formula & case & method & remark & adsorption-induced change in the spin magnetic moment of the ferromagnetic slab [μB per molecule] \\
\hline
bare Co(0001) & ordered monolayer of the amine C12H27N (R-NH2 → RNH2*, R = dodecyl), 4.76 molecules per nm², 1 per cell & rev-vdW-DF2 & not checked against measurements; uncertain by about 0.2 μB & -0.3 \\